Simulation summary

In-Ga-Zn oxide (amorphous, 2:1:3 metal atomic ratio), O atom (bonded to 1 In, 1 Ga and 2 Zn; 3.00 Å from the defect) at an O vacancy (charge 0; the missing O was bonded to 2 In, 1 Ga and 1 Zn; nearest metals Ga at 1.7 Å, In at 2.1 Å, In at 2.4 Å, Zn at 2.7 Å and Zn at 2.9 Å) by DFT-r2SCAN (remark: such values missed their lab check; a learned potential made the glass; it may ionize in a larger cell) -> C_Q (e²qQ/h) of ¹⁷O -1.64 MHz, electric field gradient asymmetry parameter 0.28
non-crystalline InGaZnO4, O atom (bonded to 1 In, 1 Ga and 1 Zn; 2.93 Å from the defect) at an O vacancy holding two H (charge 0; as two H on metals; the missing O was bonded to 2 Ga and 1 Zn; nearest metals Ga at 1.7 Å, Ga at 1.9 Å, Zn at 2.0 Å, Zn at 3.8 Å and In at 3.9 Å) by LAK on r²SCAN geometries (remark: such values missed their lab check; a learned potential made the glass) -> C_Q (e²qQ/h) of ¹⁷O 4.82 MHz
In-Ga-Zn oxide (amorphous, 2:1:1 metal atomic ratio), O atom (bonded to 1 In, 1 Ga and 1 Zn; 2.70 Å from the defect) at an O vacancy holding one H (charge +1; as H on metal; the missing O was bonded to 2 Ga and 1 Zn; nearest metals Ga at 1.8 Å, Zn at 1.9 Å, Ga at 2.6 Å, Ga at 2.7 Å and Ga at 3.7 Å) by LAK on r²SCAN geometries (remark: such values missed their lab check; a learned potential made the glass) -> C_Q (e²qQ/h) of ¹⁷O 4.56 MHz
amorphous indium gallium oxide with an atomic In:Ga ratio of 1:5, O atom (bonded to 3 Ga; 2.72 Å from the defect) at an O vacancy (charge +2; the missing O was bonded to 4 Ga; nearest metals Ga at 2.2 Å, Ga at 2.2 Å, Ga at 2.5 Å, Ga at 2.7 Å and Ga at 3.5 Å) by DFT-r2SCAN (remark: such values missed their lab check; a learned potential made the glass) -> C_Q (e²qQ/h) of ¹⁷O 5.82 MHz, electric field gradient asymmetry parameter 0.18